First-principles data

formula & space group & system & functional & remark & result \\
\hline
cubic gold & Fm$\bar{3}$m & migration of the B interstitial & r2SCAN + harmonic transition-state theory & this method missed its lab check on diffusivities & log10 of the diffusion coefficient in m²/s at 100 °C -14.6; log10 of the diffusion coefficient in m²/s at 400 °C -10.8; log10 of the diffusion coefficient in m²/s at 800 °C -9.1; diffusion activation energy Q (from the slope of the Arrhenius plot at 400 °C) 0.63 eV; base-10 logarithm of the Arrhenius prefactor for diffusion in m²/s at 400 °C -6.1 \\
tetragonal molybdenum disilicide & I4/mmm & migration of the B interstitial, along the slowest direction, in the (001) plane & r2SCAN+rVV10 + harmonic transition-state theory on rescaled r2SCAN geometries and vibrations & not checked against measurements; most of the impurity would be trapped at vacancies, so a measured diffusivity would be lower & log10 of the diffusion coefficient in m²/s at 100 °C -42.8; log10 of the diffusion coefficient in m²/s at 400 °C -26.4; log10 of the diffusion coefficient in m²/s at 800 °C -18.8; diffusion activation energy Q (from the slope of the Arrhenius plot at 400 °C) 2.73 eV; base-10 logarithm of the Arrhenius prefactor for diffusion in m²/s at 400 °C -5.9 \\
hexagonal pentatitanium trisilicide & P6$_3$/mcm & migration of the C interstitial, along the slowest direction, in the (001) plane & RPBE + harmonic transition-state theory on rescaled r2SCAN geometries and vibrations & not checked against measurements; a lower path may have been missed & log10 of the diffusion coefficient in m²/s at 100 °C -53.9; log10 of the diffusion coefficient in m²/s at 400 °C -32.3; log10 of the diffusion coefficient in m²/s at 800 °C -22.3; diffusion activation energy Q (from the slope of the Arrhenius plot at 400 °C) 3.59 eV; base-10 logarithm of the Arrhenius prefactor for diffusion in m²/s at 400 °C -5.4 \\
one carbon atom introduced into the amorphous W$_{36}$Si$_{14}$N$_{50}$ structure & - & average over simulation cells, without tunneling correction & RPBE + harmonic transition-state theory on rescaled r2SCAN geometries and vibrations & not checked against measurements; a cell of the glass isn't fully settled; the settled glass's own saddles weren't calculated, which makes the barrier unsure; a most stable site has a host atom moved to another place, and a lower one may have been missed; the glass itself settled at a site, which makes this unsure; the glass itself settled at a saddle, which makes this unsure; leaves out a cell with no converged saddle; for H in metallic glasses such barriers are mostly above the measured ones; a learned potential made the glass; may be off by several orders of magnitude & log10 of the diffusion coefficient in m²/s at 25 °C -60.7; log10 of the diffusion coefficient in m²/s at 100 °C -49.9; log10 of the diffusion coefficient in m²/s at 400 °C -30.6 \\
orthorhombic titanium disilicide & Cmcm & migration of the He interstitial, slowest axis ∥ [010] & r2SCAN + harmonic transition-state theory & not checked against measurements; the barrier within one plane is at rougher settings; most of the impurity would be trapped at vacancies, so a measured diffusivity would be lower; reaching this path from the most stable site may cost more & log10 of the diffusion coefficient in m²/s at 100 °C -26.8; log10 of the diffusion coefficient in m²/s at 400 °C -16.8; log10 of the diffusion coefficient in m²/s at 800 °C -12.1; diffusion activation energy Q (from the slope of the Arrhenius plot at 400 °C) 1.68 eV; base-10 logarithm of the Arrhenius prefactor for diffusion in m²/s at 400 °C -4.2 \\
tetragonal dititanium nitride & P4$_2$/mnm & migration of the He interstitial, in the direction of most rapid transport, [001] & r2SCAN + harmonic transition-state theory & not checked against measurements; in at least one functional the barrier is too small to resolve; rough, as the barrier is comparable to kT & log10 of the diffusion coefficient in m²/s at 100 °C -7.5; log10 of the diffusion coefficient in m²/s at 400 °C -7.4; log10 of the diffusion coefficient in m²/s at 800 °C -7.3; diffusion activation energy Q (from the slope of the Arrhenius plot at 400 °C) 0.02 eV; base-10 logarithm of the Arrhenius prefactor for diffusion in m²/s at 400 °C -7.2 \\
hexagonal cobalt & P6$_3$/mmc & migration of the C interstitial, ferromagnetic, along the fastest direction, lying in the (001) plane & PBEsol + harmonic transition-state theory on rescaled RPBE geometries and vibrations & the same calculation in RPBE missed its lab check on diffusivities & log10 of the diffusion coefficient in m²/s at 100 °C -24.8; log10 of the diffusion coefficient in m²/s at 400 °C -16.2; log10 of the diffusion coefficient in m²/s at 800 °C -12.3; diffusion activation energy Q (from the slope of the Arrhenius plot at 400 °C) 1.42 eV; base-10 logarithm of the Arrhenius prefactor for diffusion in m²/s at 400 °C -5.6 \\
orthorhombic dinickel silicide & Pnma & migration of the S interstitial, slowest axis ∥ [001] & r2SCAN+rVV10 + harmonic transition-state theory on rescaled r2SCAN geometries and vibrations & not checked against measurements; the small cell strains the interstitial, raising its energy; the small cell strains the saddle, raising its energy; an unconverged hop may be higher; most of the impurity would be trapped at vacancies, so a measured diffusivity would be lower & log10 of the diffusion coefficient in m²/s at 100 °C -14.5; log10 of the diffusion coefficient in m²/s at 400 °C -11.2; log10 of the diffusion coefficient in m²/s at 800 °C -9.7; diffusion activation energy Q (from the slope of the Arrhenius plot at 400 °C) 0.54 eV; base-10 logarithm of the Arrhenius prefactor for diffusion in m²/s at 400 °C -7.1 \\
Ni2Al3 & P-3m1 & Ar migration by the interstitial mechanism, in the slowest direction, along [001] & RPBE + harmonic transition-state theory on rescaled r2SCAN geometries and vibrations & not checked against measurements; one saddle of the network is mostly a move of host atoms, with an assumed prefactor; most of the impurity would be trapped at vacancies, so a measured diffusivity would be lower; reaching this path from the most stable site may cost more & log10 of the diffusion coefficient in m²/s at 100 °C -43.0; log10 of the diffusion coefficient in m²/s at 400 °C -26.2; log10 of the diffusion coefficient in m²/s at 800 °C -18.5; diffusion activation energy Q (from the slope of the Arrhenius plot at 400 °C) 2.78 eV; base-10 logarithm of the Arrhenius prefactor for diffusion in m²/s at 400 °C -5.4 \\
cubic tungsten mononitride & Pm$\bar{3}$m & migration of the Ar interstitial, stable configuration: substitutional Ar on the N sublattice plus the ejected N atom & r2SCAN+rVV10 + harmonic transition-state theory on rescaled r2SCAN geometries and vibrations & not checked against measurements; the lowest interstitial has a host atom off its site, which may take a high barrier to reach; in the undisturbed crystal it would dissolve less, bind to vacancies much more strongly and perhaps move faster; the small cell strains the interstitial, raising its energy; one saddle of the network is mostly a move of host atoms, with an assumed prefactor; a lower path may have been missed; most of the impurity would be trapped at vacancies, so a measured diffusivity would be lower; reaching this path from the most stable site may cost more & log10 of the diffusion coefficient in m²/s at 100 °C -58.7; log10 of the diffusion coefficient in m²/s at 400 °C -36.0; log10 of the diffusion coefficient in m²/s at 800 °C -25.4; diffusion activation energy Q (from the slope of the Arrhenius plot at 400 °C) 3.77 eV; base-10 logarithm of the Arrhenius prefactor for diffusion in m²/s at 400 °C -7.7 \\
an extra O atom in amorphous TaB2 & - & mean over cells, no tunneling & RPBE + harmonic transition-state theory on rescaled r2SCAN geometries and vibrations & not checked against measurements; a saddle's energy may be too low, if the glass itself settled; a most stable site has a host atom moved to another place, and a lower one may have been missed; one hop may have a higher saddle; an unconverged hop may be higher; for H in metallic glasses such barriers are mostly above the measured ones; a learned potential made the glass; may be off by several orders of magnitude & log10 of the diffusion coefficient in m²/s at 25 °C -54.9; log10 of the diffusion coefficient in m²/s at 100 °C -45.2; log10 of the diffusion coefficient in m²/s at 400 °C -28.1 \\
NbB2 & P6/mmm & Cl migration by the interstitial mechanism, in the fastest direction, along [001] & r2SCAN + harmonic transition-state theory & not checked against measurements; the real crystal is probably full of vacancies, unlike this ideal one; the small cell strains the interstitial, raising its energy; the small cell strains the saddle, raising its energy; most of the impurity would be trapped at vacancies, so a measured diffusivity would be lower & log10 of the diffusion coefficient in m²/s at 100 °C -16.6; log10 of the diffusion coefficient in m²/s at 400 °C -12.1; log10 of the diffusion coefficient in m²/s at 800 °C -10.0; diffusion activation energy Q (from the slope of the Arrhenius plot at 400 °C) 0.75 eV; base-10 logarithm of the Arrhenius prefactor for diffusion in m²/s at 400 °C -6.5 \\
orthorhombic zirconium disilicide & Cmcm & migration of the F interstitial, slowest axis ∥ [010] & RPBE + harmonic transition-state theory on rescaled r2SCAN geometries and vibrations & not checked against measurements; most of the impurity would be trapped at vacancies, so a measured diffusivity would be lower & log10 of the diffusion coefficient in m²/s at 100 °C -23.1; log10 of the diffusion coefficient in m²/s at 400 °C -15.3; log10 of the diffusion coefficient in m²/s at 800 °C -11.8; diffusion activation energy Q (from the slope of the Arrhenius plot at 400 °C) 1.29 eV; base-10 logarithm of the Arrhenius prefactor for diffusion in m²/s at 400 °C -5.7 \\
hexagonal vanadium disilicide & P6$_2$22 & migration of the S interstitial, in-plane (001) diffusion, fastest direction, S kicking Si out of its site & PBEsol + harmonic transition-state theory on rescaled r2SCAN geometries and vibrations & not checked against measurements; an unconverged hop may be higher; most of the impurity would be trapped at vacancies, so a measured diffusivity would be lower; reaching this path from the most stable site may cost more & log10 of the diffusion coefficient in m²/s at 100 °C -12.1; log10 of the diffusion coefficient in m²/s at 400 °C -9.7; log10 of the diffusion coefficient in m²/s at 800 °C -8.6; diffusion activation energy Q (from the slope of the Arrhenius plot at 400 °C) 0.39 eV; base-10 logarithm of the Arrhenius prefactor for diffusion in m²/s at 400 °C -6.7 \\
orthorhombic nickel monosilicide & Pnma & migration of the O interstitial, in the direction of most rapid transport, [010] & PBEsol + harmonic transition-state theory on rescaled r2SCAN geometries and vibrations & not checked against measurements & log10 of the diffusion coefficient in m²/s at 100 °C -12.2; log10 of the diffusion coefficient in m²/s at 400 °C -9.7; log10 of the diffusion coefficient in m²/s at 800 °C -8.7; diffusion activation energy Q (from the slope of the Arrhenius plot at 400 °C) 0.39 eV; base-10 logarithm of the Arrhenius prefactor for diffusion in m²/s at 400 °C -6.7 \\
Mo2C & Pbcn & B migration by the interstitial mechanism, in the slowest direction, along [010] & r2SCAN + harmonic transition-state theory & not checked against measurements; one saddle of the network is mostly a move of host atoms, with an assumed prefactor; most of the impurity would be trapped at vacancies, so a measured diffusivity would be lower & log10 of the diffusion coefficient in m²/s at 100 °C -43.6; log10 of the diffusion coefficient in m²/s at 400 °C -26.8; log10 of the diffusion coefficient in m²/s at 800 °C -19.0; diffusion activation energy Q (from the slope of the Arrhenius plot at 400 °C) 2.79 eV; base-10 logarithm of the Arrhenius prefactor for diffusion in m²/s at 400 °C -5.9 \\
orthorhombic iridium monosilicide & Pnma & migration of the He interstitial, migrating helium ejects and replaces a lattice silicon atom, in the [001] direction, where transport is slowest & PBEsol + harmonic transition-state theory on rescaled r2SCAN geometries and vibrations & not checked against measurements; the barrier within one plane is at rougher settings; one hop wasn't confirmed by a DFT saddle, so a barrier may be higher; most of the impurity would be trapped at vacancies, so a measured diffusivity would be lower & log10 of the diffusion coefficient in m²/s at 100 °C -28.5; log10 of the diffusion coefficient in m²/s at 400 °C -18.0; log10 of the diffusion coefficient in m²/s at 800 °C -13.2; diffusion activation energy Q (from the slope of the Arrhenius plot at 400 °C) 1.74 eV; base-10 logarithm of the Arrhenius prefactor for diffusion in m²/s at 400 °C -5.0 \\
hexagonal vanadium aluminum carbide & P6$_3$/mmc & migration of the Cl interstitial, in the (001) plane, along the fastest axis & PBEsol + harmonic transition-state theory on rescaled r2SCAN geometries and vibrations & not checked against measurements; one saddle of the network is mostly a move of host atoms, with an assumed prefactor; most of the impurity would be trapped at vacancies, so a measured diffusivity would be lower & log10 of the diffusion coefficient in m²/s at 100 °C -28.2; log10 of the diffusion coefficient in m²/s at 400 °C -18.4; log10 of the diffusion coefficient in m²/s at 800 °C -13.8; diffusion activation energy Q (from the slope of the Arrhenius plot at 400 °C) 1.64 eV; base-10 logarithm of the Arrhenius prefactor for diffusion in m²/s at 400 °C -6.1 \\
one nitrogen atom introduced into the amorphous Ti$_{37}$Al$_{27}$C$_{36}$ structure & - & average over simulation cells, without tunneling correction & RPBE + harmonic transition-state theory on rescaled r2SCAN geometries and vibrations & not checked against measurements; the glass itself settled at a site, which makes this unsure; a cell of the glass isn't fully settled; the settled glass's own saddles weren't calculated, which makes the barrier unsure; a most stable site has a host atom moved to another place, and a lower one may have been missed; for H in metallic glasses such barriers are mostly above the measured ones; a learned potential made the glass; may be off by several orders of magnitude & log10 of the diffusion coefficient in m²/s at 25 °C -34.3; log10 of the diffusion coefficient in m²/s at 100 °C -28.7; log10 of the diffusion coefficient in m²/s at 400 °C -18.8 \\
hexagonal tungsten carbide & P$\bar{6}$m2 & migration of the B interstitial, migrating boron ejects and replaces a lattice carbon atom, in the [001] direction, where transport is slowest & RPBE + harmonic transition-state theory on rescaled r2SCAN geometries and vibrations & not checked against measurements; a lower path may have been missed & log10 of the diffusion coefficient in m²/s at 100 °C -76.2; log10 of the diffusion coefficient in m²/s at 400 °C -44.8; log10 of the diffusion coefficient in m²/s at 800 °C -30.2; diffusion activation energy Q (from the slope of the Arrhenius plot at 400 °C) 5.21 eV; base-10 logarithm of the Arrhenius prefactor for diffusion in m²/s at 400 °C -5.8 \\
hexagonal Ta$_5$N$_6$ & P6$_3$/mcm & migration of the O interstitial, in the direction of most rapid transport, [001] & RPBE + harmonic transition-state theory on rescaled r2SCAN geometries and vibrations & not checked against measurements; the real crystal is probably full of vacancies, unlike this ideal one; a lower path may have been missed; most of the impurity would be trapped at vacancies, so a measured diffusivity would be lower & log10 of the diffusion coefficient in m²/s at 100 °C -28.7; log10 of the diffusion coefficient in m²/s at 400 °C -18.5; log10 of the diffusion coefficient in m²/s at 800 °C -13.8; diffusion activation energy Q (from the slope of the Arrhenius plot at 400 °C) 1.69 eV; base-10 logarithm of the Arrhenius prefactor for diffusion in m²/s at 400 °C -5.9 \\
Ti & P63/mmc & Ar migration by the interstitial mechanism, in the fastest direction, within the (001) plane & PBEsol + harmonic transition-state theory on rescaled r2SCAN geometries and vibrations & not checked against measurements; most of the impurity would be trapped at vacancies, so a measured diffusivity would be lower & log10 of the diffusion coefficient in m²/s at 100 °C -17.1; log10 of the diffusion coefficient in m²/s at 400 °C -12.0; log10 of the diffusion coefficient in m²/s at 800 °C -9.6; diffusion activation energy Q (from the slope of the Arrhenius plot at 400 °C) 0.85 eV; base-10 logarithm of the Arrhenius prefactor for diffusion in m²/s at 400 °C -5.6 \\
orthorhombic molybdenum mononitride & Pnma & migration of the B interstitial, B sitting on an N site, N displaced, lowest-diffusivity direction, parallel to [100] & r2SCAN+rVV10 + harmonic transition-state theory on rescaled r2SCAN geometries and vibrations & not checked against measurements; most of the impurity would be trapped at vacancies, so a measured diffusivity would be lower & log10 of the diffusion coefficient in m²/s at 100 °C -34.9; log10 of the diffusion coefficient in m²/s at 400 °C -22.3; log10 of the diffusion coefficient in m²/s at 800 °C -16.5; diffusion activation energy Q (from the slope of the Arrhenius plot at 400 °C) 2.08 eV; base-10 logarithm of the Arrhenius prefactor for diffusion in m²/s at 400 °C -6.8 \\
tetragonal iridium oxide & P4$_2$/mnm & migration of the Ar interstitial, in the direction of most rapid transport, [001] & RPBE + harmonic transition-state theory on rescaled r2SCAN geometries and vibrations & not checked against measurements; the small cell strains the saddle, raising its energy; most of the impurity would be trapped at vacancies, so a measured diffusivity would be lower & log10 of the diffusion coefficient in m²/s at 100 °C -9.3; log10 of the diffusion coefficient in m²/s at 400 °C -8.1; log10 of the diffusion coefficient in m²/s at 800 °C -7.6; diffusion activation energy Q (from the slope of the Arrhenius plot at 400 °C) 0.19 eV; base-10 logarithm of the Arrhenius prefactor for diffusion in m²/s at 400 °C -6.7 \\